Calculated properties

| formula | symmetry | case | functional | result |
|---|---|---|---|---|
| monoclinic Al2NaS3I | Cm, No. 8 | (001)-plane biaxial strain: -1.5% | r²SCAN | longest distance from Na to its first shell of neighbours 2.789 Å; strain normal to the (001) plane 1.025 % |
| double perovskite TaLa2NaO6 | - | (010)-plane biaxial strain: -1.6% | r²SCAN | longest distance from Na to its first shell of neighbours 2.360 Å; strain normal to the (010) plane 1.508 % |